Computed values

Compound, Space group, System, Method, Shear modulus [GPa], Young's modulus [GPa]
Mn3GeC, Pm-3m, spin polarisation off, r2SCAN, 97, 258
SiPN3, Cc, -, r2SCAN, 117, 277
YReOs, P3m1, -, r2SCAN, 48, 135
TlC4Br, Immm, -, r2SCAN+rVV10, 44, 110